gallium antimonate in I4_1md, #109, temperature: 300 | PET-MAD, anharmonic (SCPH), on a structure that the potential relaxed and DFT didn't | lowest static phonon frequency in the supercell at 300 K (SCPH, machine-learned potential) 70 cm-1 | static frequency of the softest cell-doubling mode at 300 K (SCPH, machine-learned potential) 100 cm-1 | static frequency of the lowest-lying zone-centre optic mode, provided it is polar, at 300 K by SCPH with a machine-learning interatomic potential 126 cm-1 | SCPH anharmonicity score at 300 K computed with a machine-learned interatomic potential 0.18 | vibrational free energy at 300 K from SCPH with a machine-learned potential 53.2 meV/atom | lowest temperature of dynamical stability from SCPH with an MLIP 0.0 K